First-principles data

| Crystal | Space group | System | Functional | Remark | Result |
|---|---|---|---|---|---|
| hydroxylated anatase TiO2 (001) facet with 4.7 singly coordinated OH groups per nm² | - | O atom (in C3H6O; bonded to C, and to Ti of the surface; accepting an H bond from O) of reacted acetone (turned into C3H7O2 (with OH from the slab, on Ti)), θ = 0.78 nm⁻² | r2SCAN ΔSCF on r2SCAN+rVV10 geometries | not checked against measurements; the real surface's full reconstruction is left out; other products may be lower | core-level O 1s binding-energy shift (relative to O bonded to C in gaseous acetone) -1.01 eV; initial-state part of the O 1s shift (relative to O bonded to C in gaseous acetone) 1.47 eV; final-state (screening) part of the O 1s shift (relative to O bonded to C in gaseous acetone) -2.48 eV |
| atomic F on the Si/Ti-terminated C54-TiSi2(131) surface | - | axes a < b < c, 1.4 F atoms/nm², most stable site | rev-vdW-DF2 | - | vibrational frequency of F in the fixed host (lowest of three modes) 91 cm⁻¹; vibrational frequency of F in the fixed host (middle of three modes) 105 cm⁻¹; vibrational frequency of F in the fixed host (highest of three modes) 566 cm⁻¹ |
| TaC | Fm-3m | helium trapped by the tantalum vacancy, He coordinated by 6 C, vacancy formation energy included, He referenced to He gas and removed Ta to elemental Ta | r²SCAN | not checked against measurements | solution energy (without zero-point energy) 4.33 eV; solution energy (with zero-point energy) 4.43 eV |
| clean NiSi(010) (Pnma setting, b the shortest axis) | - | C atom (bonded to H, 2 C and Co; one of 5 alike) of intact adsorbed CoCp2, θ = 0.89 nm⁻² | r2SCAN ΔSCF on r2SCAN+rVV10 geometries | not checked against measurements; the thin slab distorts; the surface is metastable, as it has a lower form; partly dissociated, with a bond stretched by over 18%; a bond of the surface opens | core-level C 1s binding-energy shift (relative to C bonded to 4 H in gaseous CH4, after adding the adsorbate-free surface's work function) -1.47 eV; initial-state part of the C 1s shift (relative to C bonded to 4 H in gaseous CH4, after adding the adsorbate-free surface's work function) 2.38 eV; final-state (screening) part of the C 1s shift (relative to C bonded to 4 H in gaseous CH4, after adding the adsorbate-free surface's work function) -3.85 eV |